First-principles data

Compound  Symmetry  Case  Theory  Remark  Result
Cu4GaGe3  R3  -  SevenNet-l3i5 (machine-learned potential)  without LO-TO splitting  highest phonon wavenumber at q = 0 (without LO–TO splitting) 194 cm⁻¹
iron(III) bromide (FeBr3)  R-3  at 1 GPa  DFT (LDA)  -  calculated smallest valence-to-conduction band gap at the same k-point 0.412 eV
W2VS5Te  P3m1  -  vdW-DF2  -  density of states N(E) averaged over approximately E_F ± 0.2 eV 0.238 states/eV per atom; near-E_F spin polarization -62.63 %; largest atomic spin magnetic moment 0.741 μB
CoZr4N5  I4/m  collinear AFM, moments changing sign from one (101) plane to the next  DFT (r2SCAN)  -  calculated band gap 0.0 eV
C12H16Cl2AuN4O2  P-1  -0.8% biaxial strain in the (001) plane  rVV10  -  ΔE vs. the undeformed cell 0.087 meV/atom; average in-plane stress (tensile positive) -0.181 GPa
Cu2BiSbS2Cl4  Amm2  -  DFT (r2SCAN)  doubtful  hole effective mass (harmonic mean over directions) 1.340 m_e
Zr2CoNiSi2  R-3m  -  r²SCAN+rVV10  -  density of states N(E) averaged over approximately E_F ± 0.2 eV 0.712 states/eV per atom
Ta5Nb5Mn2  Pmm2  52% unlike-species pairs, Pmm2 ordering  MACE-MPA-0 (machine-learned potential)  -  bulk modulus B_0 192 GPa
Mg2Zn4SSe5  Cm  -  DFT-PBEsol  -  calculated band gap 1.7 eV
Ag2InGaO4  P-3m1  -  DFT (r2SCAN)  -  bulk modulus B_0 140 GPa
HfSnTe4  P-3m1  at 4 GPa  HSE06+D3(BJ)  -  density of states N(E) averaged over approximately E_F ± 0.4 eV 0.230 states/eV per atom
AlSiSb  P3m1  biaxial ε_∥ = +1.5%, (11-20) plane  DFT (r2SCAN)  -  atomic volume 27 Å^3/atom